Simulation summary

Calculations on CH3NH adsorbed on Ni/Si-terminated NiSi(111) with rev-vdW-DF2 yield a net charge of the adsorbed species by Bader analysis of -0.69 e, an adsorbate-induced work function change, one adsorbate per 1.16 nm² of -0.46 eV and a highest-frequency harmonic mode of the adsorbate of 3435 cm⁻¹.
Calculations on tetrakis(dimethylamido)hafnium adsorbed on bare Ir(111) (coverage 0.98 per nm², intact) with r²SCAN+rVV10 yield a net charge of the adsorbed species by Bader partitioning of 0.42 e and a ΔWF on adsorption of -1.66 eV.